Relaxed structures from a DFT study of an O vacancy near the interface of orthorhombic Hf0.5Zr0.5O2(100) on amorphous Al2O3

They can include metastable forms and reference structures, such as a clean host or a free molecule. Learned potentials proposed many of the starting structures, and made any amorphous part.

A periodic cell (Al54Hf25O180Zr25, charge +2), relaxed in r2SCAN:
284
Lattice="11.3069 0 0 0.0483 11.343 0 0 0 24.4208" pbc="T T T"
O 6.198 1.587 0.09
O 7.111 3.961 0.06
O 3.628 8.175 0.103
O 7.522 8.694 0.106
O 4.501 10.755 0.088
O 1.409 3.402 0.171
O 4.693 4.47 0.204
O 8.627 6.121 0.157
O 10.082 10.091 0.379
O 8.946 2.167 0.457
O 11.133 6.457 0.508
O 1.818 10.989 0.522
Zr 6.418 11.094 0.946
Zr 4.14 6.375 1.041
Zr 1.906 1.64 1.15
Zr 8.862 4.259 1.149
Zr 11.091 8.326 1.232
Hf 1.072 5.064 1.409
Hf 9.861 0.62 1.547
Hf 5.535 3.036 1.452
Hf 7.539 7.213 1.498
Hf 3.247 9.724 1.455
O 3.785 1.809 1.804
O 8.165 10.939 1.964
O 10.649 4.023 2.06
O 1.54 8.596 2.065
O 5.92 6.16 2.221
O 9.432 7.919 2.414
O 0.401 1.13 2.501
O 2.786 5.634 2.518
O 5.077 10.21 2.472
O 7.301 3.408 2.564
O 6.061 1.207 2.696
O 3.855 7.991 2.726
O 1.622 3.388 2.783
O 8.361 5.67 2.793
O 10.562 10.269 2.858
O 0.361 6.395 3.099
O 7.08 8.535 3.101
O 2.63 10.934 3.12
O 9.376 1.763 3.208
O 4.864 3.93 3.216
Zr 4.335 0.64 3.713
Zr 8.788 9.654 3.702
Zr 11.134 2.889 3.779
Zr 2.1 7.424 3.781
Zr 6.577 5.124 3.858
Hf 7.541 1.842 4.068
Hf 3.057 4.08 4.105
Hf 9.869 6.367 4.071
Hf 5.309 8.652 4.078
Hf 0.791 10.89 4.095
O 3.15 2.015 4.626
O 0.925 8.852 4.649
O 7.698 11.113 4.623
O 9.98 4.332 4.659
O 5.426 6.609 4.699
O 0.125 1.272 5.138
O 2.394 5.818 5.132
O 9.194 8.09 5.091
O 4.666 10.386 5.122
O 6.918 3.527 5.195
O 5.777 1.302 5.361
O 1.284 3.55 5.407
O 8.077 5.825 5.393
O 3.533 8.122 5.379
O 10.349 10.364 5.443
O 8.822 2.017 5.835
O 4.321 4.284 5.846
O 11.106 6.559 5.821
O 6.602 8.845 5.804
O 2.062 11.076 5.842
Zr 1.924 1.784 6.398
Zr 8.729 4.076 6.411
Zr 4.207 6.357 6.399
Zr 10.982 8.622 6.4
Zr 6.485 10.898 6.371
Hf 9.961 0.607 6.723
Hf 5.476 2.871 6.731
Hf 0.945 5.139 6.719
Hf 7.736 7.415 6.705
Hf 3.231 9.69 6.729
O 3.761 1.709 7.294
O 10.561 3.985 7.307
O 6.058 6.244 7.264
O 1.511 8.57 7.302
O 8.297 10.809 7.3
O 2.71 5.649 7.73
O 0.434 1.098 7.76
O 7.239 3.405 7.784
O 9.494 7.938 7.766
O 5.019 10.195 7.799
O 6.125 1.147 8.019
O 8.415 5.668 8.031
O 3.878 7.944 8
O 1.589 3.38 8.053
O 10.615 10.197 8.072
O 9.377 1.762 8.492
O 4.875 3.968 8.498
O 0.348 6.28 8.478
O 7.135 8.517 8.452
O 2.653 10.789 8.518
Zr 4.35 0.588 9.023
Zr 11.09 2.858 9.046
Zr 6.585 5.151 9.028
Zr 2.1 7.382 9.004
Zr 8.795 9.709 9.065
Hf 9.854 6.385 9.348
Hf 0.796 10.823 9.317
Hf 7.567 1.86 9.379
Hf 3.066 4.011 9.354
Hf 5.335 8.606 9.374
O 5.359 6.558 9.839
O 3.147 1.96 9.933
O 0.907 8.79 9.934
O 7.683 11.188 9.938
O 10.028 4.357 9.991
O 0.146 1.2 10.348
O 2.4 5.727 10.265
O 6.966 3.563 10.4
O 9.266 8.114 10.42
O 4.681 10.345 10.507
O 8.039 5.856 10.633
O 5.691 1.36 10.695
O 1.284 3.474 10.736
O 3.495 8.076 10.683
O 10.345 10.42 10.729
O 6.732 8.912 10.984
O 8.872 2.039 11.168
O 4.336 4.246 11.211
O 2.027 10.915 11.239
O 11.067 6.604 11.25
Zr 1.876 1.572 11.548
Zr 4.102 6.293 11.627
Zr 8.65 4.13 11.653
Zr 11.062 8.717 11.656
Zr 6.449 10.915 11.666
Hf 0.846 5.068 11.906
Hf 7.803 7.474 11.909
Hf 9.986 0.652 12.139
Hf 3.35 9.572 12.132
Hf 5.377 2.793 12.182
O 5.925 6.798 12.371
O 10.465 4.114 12.649
O 8.375 10.76 12.552
O 2.384 5.972 12.735
O 3.453 1.968 12.768
O 1.445 8.594 12.833
O 0.384 1.548 12.987
O 7.102 3.526 13.009
O 6.187 0.988 13.2
O 9.666 8.089 13.16
O 5.156 9.897 13.19
O 8.521 5.8 13.308
O 3.817 7.767 13.449
O 10.768 10.257 13.497
O 7.369 8.401 13.712
O 1.386 3.843 13.809
Al 8.765 9.61 13.831
O 9.401 2.007 13.867
Al 10.972 2.947 13.919
Al 5.644 7.83 13.887
O 2.801 10.44 13.939
Al 2.943 2.97 14.137
O 4.452 3.868 14.072
Al 2.089 7.187 14.054
Al 9.912 6.641 14.177
O 0.304 6.228 14.3
Al 1.116 9.908 14.311
Al 7.902 2.749 14.359
Al 6.487 0.29 14.799
O 5.919 6.123 14.796
Al 7.621 5.718 14.905
Al 4.223 9.966 14.982
Al 4.463 5.205 15.185
O 7.991 10.542 15.191
O 2.742 5.816 15.318
O 1.519 8.393 15.332
Al 1.022 4.91 15.376
O 7.046 1.776 15.487
O 8.118 4.119 15.486
O 5.329 8.561 15.479
O 10.845 3.817 15.57
O 2.4 2.433 15.655
O 8.967 6.652 15.69
O 0.92 11.097 15.701
O 5.131 11.311 15.778
Al 1.806 1.1 16.466
O 3.287 9.919 16.534
Al 9.435 3.931 16.697
O 4.464 4.908 16.93
Al 2.243 8.62 16.95
Al 8.283 10.29 16.922
Al 6.174 8.142 16.98
Al 7.345 1.981 17.175
O 1.184 5.217 17.204
Al 0.21 10.676 17.232
O 9.102 2.294 17.341
O 7.927 8.618 17.255
O 6.736 6.425 17.351
Al 2.938 5.646 17.495
O 9.843 10.854 17.469
Al 4.404 10.985 17.478
Al 8.666 6.902 17.626
O 7.334 0.267 17.702
O 2.837 0.7 17.828
O 0.426 1.11 17.774
O 3.139 7.367 17.753
O 6.465 3.224 17.865
Al 5.958 4.859 17.894
O 5.418 9.418 17.928
O 9.132 5.103 17.968
O 0.898 9.275 17.967
O 10.4 7.222 18.237
Al 9.968 1.15 18.409
Al 0.233 5.877 18.567
O 5.096 0.324 18.981
Al 1.702 1.088 19.219
O 3.147 5.338 19.296
Al 0.094 8.34 19.34
Al 6.907 0.126 19.415
O 1.266 7.002 19.47
Al 5.07 9.204 19.619
O 1.7 2.847 19.693
O 5.882 4.94 19.657
O 8.032 6.814 19.699
O 10.253 2.219 19.806
O 10.91 4.8 19.812
Al 3.106 7.238 19.765
O 5.052 7.466 19.839
O 8.918 0.262 19.867
O 3.291 9.2 19.851
Al 9.093 5.174 19.973
O 0.564 11.194 19.983
O 9.86 8.929 20.145
Al 3.092 3.878 20.237
O 6.88 1.637 20.328
O 4.484 2.827 20.325
O 8.14 3.749 20.297
Al 6.361 6.447 20.339
O 6.489 10.044 20.335
Al 4.484 1.076 20.448
Al 0.15 3.274 20.448
O 2.808 0.53 20.504
Al 6.301 3.388 20.479
Al 8.641 2.057 20.647
Al 10.297 10.597 20.682
Al 2.114 10.217 20.763
O 0.856 8.944 20.988
Al 8.935 7.718 21.155
O 9.333 6.012 21.583
O 3.072 7.169 21.789
O 2.53 4.294 21.914
O 5.04 0.293 21.955
O 7.757 8.721 22.036
O 0.264 2.772 22.135
O 6.45 6.246 22.074
Al 6.364 10.296 22.1
O 6.274 3.5 22.285
O 8.776 2.069 22.395
O 0.484 6.36 22.435
Al 0.296 8.115 22.43
O 2.817 10.1 22.424
O 10.305 10.606 22.417
O 5.321 8.893 22.522
Al 2.145 5.906 22.63
Al 3.624 8.55 22.8
Al 1.838 2.989 22.935
O 9.885 8.012 22.902
Al 3.68 0.144 23.11
Al 6.605 7.775 23.108
Al 10.072 6.005 23.306
O 2.766 1.6 23.385
Al 7.341 2.473 23.434
Al 10.216 2.477 23.422
Al 6.065 4.967 23.399
Al 8.855 9.594 23.422
O 7.461 10.889 23.379
O 10.049 4.227 23.779
O 0.828 8.953 23.842
Al 0.262 10.693 23.835
O 11.155 1.113 24.25
O 5.922 6.68 24.324
O 2.418 5.829 24.361

A periodic cell (Al54Hf25O180Zr25, charge +2), relaxed in r2SCAN:
284
Lattice="11.3069 0 0 0.0483 11.343 0 0 0 24.4208" pbc="T T T"
O 7.121 3.967 0.048
O 6.201 1.586 0.096
O 3.644 8.166 0.141
O 7.529 8.71 0.113
O 4.531 10.744 0.113
O 1.423 3.414 0.18
O 4.697 4.474 0.23
O 8.637 6.142 0.16
O 10.077 10.122 0.35
O 8.977 2.188 0.483
O 11.149 6.485 0.504
O 1.862 11.011 0.492
Zr 6.438 11.094 0.961
Zr 8.872 4.273 1.146
Zr 4.152 6.368 1.065
Zr 1.915 1.658 1.157
Zr 11.095 8.362 1.211
Hf 1.075 5.081 1.412
Hf 5.547 3.036 1.466
Hf 7.556 7.23 1.51
Hf 3.26 9.729 1.479
Hf 9.875 0.637 1.55
O 3.797 1.812 1.804
O 8.185 10.948 1.971
O 10.655 4.041 2.068
O 1.543 8.602 2.055
O 5.934 6.182 2.234
O 9.452 7.932 2.411
O 0.416 1.137 2.501
O 2.792 5.64 2.523
O 5.094 10.211 2.487
O 7.313 3.416 2.568
O 6.075 1.212 2.702
O 3.858 8 2.747
O 1.632 3.396 2.785
O 8.373 5.681 2.798
O 10.587 10.269 2.839
O 0.375 6.389 3.112
O 7.101 8.546 3.115
O 2.641 10.939 3.121
O 9.393 1.765 3.22
O 4.875 3.942 3.219
Zr 4.353 0.642 3.726
Zr 8.815 9.663 3.709
Zr 11.146 2.902 3.784
Zr 2.106 7.428 3.791
Zr 6.594 5.132 3.868
Hf 7.557 1.848 4.078
Hf 3.067 4.087 4.112
Hf 9.883 6.372 4.079
Hf 5.327 8.653 4.092
Hf 0.801 10.9 4.096
O 3.16 2.02 4.621
O 0.936 8.86 4.649
O 7.713 11.117 4.627
O 9.992 4.339 4.668
O 5.44 6.611 4.709
O 0.139 1.281 5.138
O 2.407 5.825 5.138
O 9.211 8.096 5.099
O 4.68 10.389 5.127
O 6.93 3.535 5.203
O 5.793 1.306 5.364
O 1.297 3.558 5.41
O 8.091 5.834 5.402
O 3.547 8.124 5.387
O 10.354 10.375 5.425
O 8.832 2.024 5.841
O 4.332 4.285 5.849
O 11.118 6.566 5.831
O 6.615 8.845 5.82
O 2.074 11.08 5.839
Zr 1.939 1.789 6.401
Zr 8.742 4.085 6.424
Zr 4.219 6.36 6.408
Zr 10.994 8.633 6.401
Zr 6.505 10.903 6.381
Hf 9.977 0.615 6.722
Hf 5.491 2.875 6.739
Hf 0.954 5.143 6.731
Hf 7.754 7.42 6.727
Hf 3.247 9.694 6.73
O 3.78 1.706 7.282
O 10.573 3.983 7.313
O 6.075 6.246 7.271
O 1.523 8.571 7.303
O 8.318 10.812 7.307
O 2.719 5.654 7.736
O 0.449 1.106 7.758
O 7.258 3.406 7.798
O 9.517 7.947 7.788
O 5.036 10.197 7.796
O 6.143 1.148 8.023
O 1.6 3.384 8.05
O 8.435 5.676 8.041
O 3.89 7.947 8.001
O 10.647 10.201 8.041
O 9.393 1.755 8.497
O 4.886 3.973 8.493
O 0.356 6.282 8.496
O 7.16 8.519 8.478
O 2.67 10.788 8.508
Zr 4.367 0.591 9.024
Zr 6.598 5.144 9.031
Zr 2.107 7.397 9.011
Zr 11.109 2.853 9.055
Zr 8.842 9.717 9.072
Hf 0.816 10.82 9.311
Hf 7.587 1.845 9.399
Hf 3.073 4.021 9.354
Hf 9.87 6.396 9.375
Hf 5.349 8.611 9.371
O 5.381 6.56 9.836
O 3.154 1.968 9.902
O 0.902 8.795 9.944
O 7.683 11.167 9.949
O 10.057 4.364 9.997
O 0.171 1.188 10.346
O 2.397 5.74 10.266
O 6.958 3.549 10.424
O 9.256 8.116 10.464
O 4.706 10.351 10.494
O 8.049 5.831 10.624
O 5.698 1.358 10.7
O 1.297 3.481 10.735
O 3.517 8.082 10.67
O 10.319 10.425 10.668
O 6.684 8.882 11.035
O 8.891 2.03 11.168
O 4.337 4.244 11.187
O 2.076 10.915 11.211
O 11.048 6.613 11.312
Zr 1.905 1.57 11.533
Zr 4.101 6.286 11.606
Zr 8.686 4.104 11.652
Zr 11.072 8.763 11.694
Zr 6.454 10.925 11.679
Hf 0.846 5.068 11.923
Hf 7.768 7.427 11.886
Hf 3.381 9.584 12.121
Hf 10.045 0.612 12.163
Hf 5.426 2.826 12.165
O 5.938 6.654 12.386
O 8.399 10.704 12.593
O 3.494 1.969 12.726
O 10.476 4.093 12.662
O 2.415 5.934 12.745
O 1.513 8.536 12.795
O 0.427 1.591 12.969
O 7.151 3.557 13.032
O 6.268 1.046 13.2
O 5.168 10.005 13.191
O 11.061 10.352 13.243
O 8.58 5.838 13.294
O 9.688 8.223 13.316
O 3.866 7.746 13.428
O 7.282 8.292 13.711
O 1.404 3.843 13.827
O 9.435 1.955 13.87
Al 10.991 2.936 13.932
Al 5.627 7.649 13.935
Al 8.517 9.524 13.879
O 2.839 10.427 13.933
O 4.48 3.852 14.043
Al 2.111 7.173 14.029
Al 2.966 2.958 14.095
Al 9.933 6.697 14.207
O 0.314 6.221 14.296
Al 1.177 9.907 14.294
Al 7.928 2.693 14.352
Al 6.442 0.318 14.806
O 5.953 6.034 14.837
Al 7.673 5.644 14.874
Al 4.256 9.939 14.969
Al 4.474 5.135 15.207
O 7.889 10.504 15.219
O 2.764 5.793 15.335
O 1.543 8.369 15.297
Al 1.021 4.908 15.379
O 7.067 1.763 15.513
O 8.182 4.069 15.477
O 5.334 8.506 15.469
O 2.498 2.379 15.612
O 10.874 3.788 15.585
O 8.959 6.626 15.699
O 0.916 11.04 15.709
O 5.105 11.312 15.784
Al 1.798 1.088 16.4
O 3.311 9.872 16.517
Al 9.468 3.875 16.729
Al 2.232 8.605 16.921
O 4.457 4.871 16.951
Al 6.19 8.115 16.976
Al 8.255 10.292 16.954
Al 7.373 1.964 17.203
O 1.169 5.234 17.208
O 7.938 8.598 17.251
Al 0.209 10.727 17.298
O 9.116 2.259 17.405
O 6.73 6.408 17.386
O 9.819 10.872 17.433
Al 2.929 5.637 17.466
Al 4.381 10.96 17.473
O 0.423 1.271 17.607
Al 8.671 6.872 17.613
O 7.271 0.253 17.722
O 2.784 0.644 17.804
O 3.117 7.354 17.755
O 6.47 3.21 17.866
Al 5.955 4.838 17.908
O 0.902 9.264 17.932
O 5.441 9.403 17.91
O 9.142 5.079 17.977
O 10.4 7.22 18.224
Al 10.038 1.107 18.497
Al 0.241 5.894 18.592
O 5.019 0.279 19.016
Al 1.593 1.095 19.117
O 3.095 5.332 19.284
Al 0.075 8.377 19.293
Al 6.865 0.148 19.442
O 1.247 7.051 19.516
O 0.15 11.316 19.538
Al 5.122 9.165 19.595
O 1.651 2.828 19.693
O 5.806 4.91 19.669
O 8.026 6.78 19.713
Al 3.115 7.212 19.735
O 10.18 2.272 19.85
O 10.912 4.821 19.837
O 5.069 7.431 19.826
O 3.349 9.151 19.828
O 8.803 0.275 19.9
Al 9.082 5.158 19.985
O 9.842 8.898 20.146
Al 3.034 3.874 20.227
O 4.391 2.783 20.332
O 8.07 3.777 20.329
Al 6.359 6.402 20.343
O 6.479 10.042 20.349
Al 4.335 1.035 20.442
O 6.815 1.655 20.354
O 2.608 0.456 20.459
Al 0.116 3.281 20.47
Al 6.226 3.37 20.497
Al 10.2 10.598 20.63
Al 8.579 2.078 20.655
Al 2.288 10.104 20.818
O 0.829 9.135 20.934
Al 8.922 7.696 21.155
O 9.334 6.006 21.604
O 3.077 7.181 21.79
O 4.948 0.272 21.936
O 2.488 4.313 21.905
O 7.76 8.709 22.035
O 6.449 6.234 22.08
Al 6.322 10.306 22.104
O 0.249 2.772 22.15
O 6.193 3.5 22.299
O 8.74 2.099 22.411
O 0.487 6.44 22.41
Al 0.284 8.196 22.378
O 10.311 10.644 22.37
O 5.341 8.874 22.541
O 2.882 10.05 22.465
Al 2.128 5.931 22.628
Al 3.669 8.502 22.846
Al 1.824 3.003 22.939
O 9.89 8.044 22.896
Al 6.629 7.765 23.113
Al 3.662 0.136 23.181
Al 10.088 6.037 23.31
O 2.763 1.612 23.361
Al 7.29 2.49 23.411
Al 10.197 2.493 23.43
Al 6.05 4.975 23.411
Al 8.841 9.606 23.405
O 7.441 10.896 23.36
O 10.073 4.251 23.787
O 0.829 9 23.806
Al 0.25 10.729 23.807
O 11.164 1.13 24.249
O 5.928 6.68 24.329
O 2.421 5.838 24.355

A periodic cell (Al54Hf25O180Zr25), relaxed in r2SCAN:
284
Lattice="11.3069 0 0 0.0483 11.343 0 0 0 24.4208" pbc="T T T"
O 6.2 1.594 0.086
O 7.11 3.964 0.05
O 3.619 8.187 0.107
O 7.52 8.701 0.113
O 4.484 10.778 0.089
O 1.392 3.411 0.159
O 4.692 4.482 0.213
O 8.622 6.124 0.155
O 10.077 10.09 0.376
O 8.961 2.174 0.471
O 11.128 6.453 0.514
O 1.807 10.99 0.523
Zr 6.42 11.097 0.936
Zr 4.14 6.389 1.047
Zr 1.908 1.651 1.134
Zr 8.865 4.258 1.144
Zr 11.094 8.326 1.223
Hf 1.075 5.069 1.413
Hf 9.867 0.623 1.542
Hf 5.539 3.043 1.453
Hf 7.544 7.217 1.5
Hf 3.247 9.735 1.455
O 3.785 1.82 1.796
O 8.165 10.949 1.961
O 10.651 4.028 2.06
O 1.542 8.595 2.061
O 5.927 6.164 2.223
O 9.44 7.924 2.416
O 0.408 1.138 2.493
O 2.794 5.639 2.523
O 5.085 10.213 2.465
O 7.307 3.411 2.561
O 6.062 1.215 2.697
O 3.861 7.999 2.726
O 1.629 3.396 2.779
O 8.368 5.673 2.791
O 10.569 10.275 2.854
O 0.37 6.396 3.102
O 7.09 8.539 3.105
O 2.639 10.937 3.12
O 9.385 1.764 3.209
O 4.871 3.934 3.215
Zr 4.345 0.643 3.719
Zr 8.799 9.662 3.706
Zr 11.143 2.893 3.78
Zr 2.109 7.43 3.786
Zr 6.586 5.131 3.864
Hf 7.551 1.846 4.073
Hf 3.067 4.087 4.112
Hf 9.876 6.373 4.075
Hf 5.32 8.656 4.084
Hf 0.798 10.898 4.095
O 3.162 2.02 4.62
O 0.931 8.858 4.643
O 7.707 11.117 4.621
O 9.993 4.339 4.657
O 5.428 6.614 4.692
O 0.137 1.279 5.131
O 2.402 5.825 5.131
O 9.207 8.099 5.095
O 4.679 10.392 5.12
O 6.929 3.533 5.191
O 5.793 1.306 5.366
O 1.3 3.554 5.407
O 8.086 5.836 5.381
O 3.543 8.13 5.377
O 10.355 10.374 5.432
O 8.832 2.021 5.83
O 4.335 4.289 5.842
O 11.115 6.564 5.82
O 6.614 8.848 5.806
O 2.075 11.079 5.835
Zr 1.939 1.787 6.408
Zr 8.74 4.087 6.417
Zr 4.217 6.367 6.409
Zr 10.996 8.635 6.406
Zr 6.5 10.905 6.39
Hf 9.972 0.615 6.728
Hf 5.488 2.874 6.745
Hf 0.955 5.144 6.73
Hf 7.758 7.423 6.717
Hf 3.251 9.698 6.74
O 6.076 6.251 7.248
O 3.779 1.706 7.287
O 10.575 3.978 7.304
O 1.526 8.579 7.297
O 8.311 10.813 7.308
O 0.446 1.108 7.747
O 2.723 5.657 7.721
O 7.255 3.409 7.777
O 9.517 7.952 7.781
O 5.041 10.199 7.798
O 6.141 1.153 8.032
O 8.45 5.672 7.996
O 3.891 7.954 7.997
O 10.64 10.202 8.04
O 1.603 3.387 8.056
O 9.389 1.764 8.49
O 4.886 3.97 8.492
O 0.363 6.285 8.467
O 7.156 8.505 8.459
O 2.672 10.798 8.501
Zr 4.377 0.584 9.043
Zr 6.612 5.159 9.02
Zr 2.11 7.39 9.017
Zr 11.101 2.862 9.063
Zr 8.834 9.716 9.093
Hf 0.814 10.814 9.311
Hf 7.593 1.86 9.423
Hf 3.085 4.011 9.369
Hf 9.874 6.401 9.366
Hf 5.371 8.58 9.402
O 5.349 6.535 9.819
O 3.168 1.966 9.92
O 0.907 8.803 9.933
O 10.062 4.375 10.006
O 7.688 11.177 9.958
O 0.172 1.186 10.326
O 2.416 5.731 10.251
O 6.989 3.585 10.381
O 8.043 5.885 10.544
O 9.279 8.118 10.456
O 4.716 10.334 10.502
O 10.293 10.434 10.646
O 5.711 1.356 10.713
O 1.293 3.479 10.732
O 3.506 8.067 10.663
O 6.75 8.889 11.008
O 8.883 2.03 11.167
O 4.338 4.229 11.225
O 11.085 6.613 11.225
O 2.092 10.912 11.193
Zr 1.882 1.556 11.54
Zr 4.078 6.274 11.635
Zr 8.625 4.172 11.668
Zr 11.047 8.762 11.687
Zr 6.476 10.877 11.691
Hf 0.784 5.054 11.908
Hf 7.85 7.405 11.958
Hf 3.378 9.548 12.119
Hf 10.02 0.635 12.17
Hf 5.346 2.757 12.223
O 5.897 6.798 12.335
O 10.449 4.116 12.685
O 2.336 5.928 12.745
O 8.41 10.708 12.654
O 3.434 1.975 12.753
O 1.497 8.543 12.809
O 0.396 1.647 12.943
O 7.107 3.412 12.993
O 8.33 5.737 13.103
O 11.108 10.379 13.137
O 6.123 0.94 13.212
O 5.178 9.836 13.18
O 9.682 8.178 13.276
O 3.818 7.7 13.421
O 7.324 8.28 13.788
O 9.434 1.97 13.917
O 1.378 3.873 13.932
Al 5.604 7.754 13.903
O 2.861 10.464 13.899
Al 10.983 2.973 13.976
Al 8.572 9.527 13.974
O 4.423 3.781 14.143
Al 2.119 7.153 14.072
Al 2.895 2.877 14.197
Al 1.203 9.917 14.214
Al 7.942 2.755 14.379
O 0.325 6.402 14.52
Al 6.428 0.351 14.835
Al 7.739 5.773 14.77
O 5.961 6.074 14.8
Al 10.285 7.522 14.932
Al 4.222 9.973 14.998
Al 4.504 5.154 15.208
O 7.826 10.545 15.245
O 1.679 8.426 15.302
O 8.143 4.166 15.435
Al 0.973 4.974 15.42
O 2.792 5.81 15.364
O 7.024 1.825 15.502
O 2.328 2.013 15.513
O 5.263 8.524 15.486
O 10.83 3.858 15.618
O 0.746 10.915 15.664
O 8.93 6.689 15.759
O 5.101 11.329 15.802
Al 1.643 0.841 16.517
Al 10.996 9.788 16.55
O 3.255 9.979 16.527
Al 9.403 3.962 16.696
O 4.468 4.871 16.959
Al 6.112 8.149 17
Al 2.262 8.66 16.974
Al 8.235 10.298 16.959
Al 7.35 1.983 17.2
O 1.194 5.237 17.236
O 9.1 2.298 17.299
O 7.853 8.636 17.33
O 6.654 6.462 17.432
O 9.85 10.836 17.423
Al 2.952 5.668 17.474
Al 4.362 11.029 17.492
O 7.313 0.284 17.735
Al 8.567 6.893 17.686
O 0.475 1.375 17.759
O 3.141 7.389 17.779
O 0.775 9.167 17.846
O 2.808 0.656 17.862
O 6.471 3.219 17.912
Al 5.96 4.857 17.916
O 5.351 9.432 17.924
O 9 5.083 17.995
Al 10.124 1.139 18.229
O 10.35 7.155 18.276
Al 0.244 5.86 18.607
O 5.084 0.318 19.002
Al 1.655 1.101 19.171
O 3.138 5.353 19.301
Al 0.074 8.342 19.318
Al 6.911 0.11 19.454
O 1.244 6.999 19.504
Al 5.015 9.231 19.611
O 1.69 2.857 19.744
O 5.876 4.946 19.68
O 7.996 6.823 19.715
O 10.213 2.116 19.771
O 10.867 4.743 19.783
Al 3.083 7.245 19.766
O 3.239 9.213 19.846
O 5.013 7.492 19.872
O 8.806 0.178 19.969
Al 9.059 5.146 19.959
O 0.542 11.197 19.986
O 9.848 8.909 20.143
Al 3.07 3.89 20.243
O 4.466 2.841 20.327
O 8.136 3.709 20.315
Al 6.324 6.467 20.343
Al 4.449 1.088 20.441
O 6.835 1.63 20.357
Al 0.095 3.204 20.408
O 6.438 10.025 20.35
O 2.772 0.558 20.513
Al 6.292 3.38 20.47
Al 8.619 1.985 20.625
Al 2.067 10.253 20.746
Al 10.264 10.598 20.658
O 0.841 8.947 20.981
Al 8.918 7.709 21.143
O 9.325 6.003 21.568
O 3.055 7.177 21.806
O 2.529 4.304 21.936
O 5.014 0.307 21.96
O 7.751 8.717 22.041
O 0.224 2.767 22.12
O 6.43 6.261 22.081
Al 6.333 10.308 22.101
O 6.245 3.518 22.282
O 8.749 2.059 22.394
O 0.474 6.358 22.442
Al 0.282 8.117 22.413
O 2.79 10.109 22.419
O 10.295 10.582 22.41
Al 2.136 5.909 22.64
O 5.305 8.906 22.553
Al 3.601 8.565 22.799
Al 1.801 2.989 22.912
O 9.876 7.997 22.907
Al 3.652 0.151 23.101
Al 6.594 7.788 23.113
Al 10.062 6.006 23.292
O 2.737 1.607 23.388
Al 7.307 2.488 23.399
Al 10.19 2.472 23.411
Al 6.055 4.979 23.399
Al 8.851 9.593 23.406
O 7.442 10.885 23.38
O 10.034 4.227 23.771
O 0.82 8.946 23.834
Al 0.251 10.688 23.819
O 11.146 1.108 24.234
O 5.92 6.691 24.333
O 2.416 5.841 24.373
